[r²SCAN+rVV10] vacuum-separated HfO2 (111) slab containing 5 cation layers and constructed from the monoclinic structure (space group P21/c), 2 substitutional (NH)_O per 49 Å² of each surface (remark: not checked against measurements; sensitive to the arrangement of H; the k-mesh can miss a band edge): VBM depth below the mean vacuum level of the two faces = 6.09 eV, mean electron affinity of the two faces = 1.65 eV, calculated band gap Eg (counting any surface states) = 4.44 eV
[one-shot HSE06 on r²SCAN+rVV10 orbitals and geometries] a free-standing (111) film of 2 cation layers cut from monoclinic (P21/c) ZrO2, in-plane lattice relaxed, with areas as cut, bare (remark: not checked against measurements; the film left that phase as it relaxed, and what it became depends on the search; the k-mesh can miss a band edge): VBM depth below the mean vacuum level of the two faces = 8.50 eV, mean electron affinity of the two faces = 2.70 eV, calculated band gap Eg (counting any surface states) = 5.80 eV
[r²SCAN+rVV10] vacuum-separated Hf0.5Zr0.5O2 (011) slab containing 8 cation layers and constructed from the monoclinic structure (space group P21/c), Hf/Zr in alternate layers, double-sided adsorption, 4 H2O per side, cell area 38 Å² (remark: the same calculation in HSE06 missed its lab check; some molecules are loosely bound and turn easily; sensitive to the arrangement of H; the k-mesh can miss a band edge): ionisation energy I from bulk Ev at the face with higher E_vac = 5.31 eV, ionisation energy from the bulk band edge (face with the lower vacuum level) = 5.26 eV